First-principles data

GGA-PBEsol run on amorphous SiO₂ surface model (OH coverage = 4.1 nm⁻²), band of the rock of CH3 bonded to N (mixed with the antisymmetric deformation of CH3 bonded to N; the highest in wavenumber of 3 such; one mode per cell) at the reacting site before the step O-H* + (O)2Hf(C5H5)(NMe2)* → (O)3Hf(C5H5)* + HNMe2 (earlier: HfCp(NMe2)3 binds at O-H and loses NMe2 as HNMe2, then the grafted group loses NMe2 as HNMe2 to another O-H), 1.5 nm² cell (remark: not checked against measurements; one small patch, and a learned potential made the glass) finished: integrated IR absorption intensity per cell, polarised along the surface normal = 0.5 km/mol
rev-vdW-DF2 run on H-terminated Si(110) (apart from the reaction site), band of the Ge-Si stretch of SiH3 bonded to Ge (one mode per cell) at the reacting site before the step SiH3* → SiH* + H2(g) (at two bonded surface atoms (Ge-SiH3 and Ge-H)), 1.3 nm² cell (remark: not checked against measurements) finished: integrated IR absorption intensity per cell, polarised along the surface normal = 0.0 km/mol